Task: estimate the MACE-MPA-0 (machine-learned potential) result for Hf₂ZrNiSi₄ [Pm] (uniaxial [010] strain of +2%).
Answer: volume 16 Å³/atom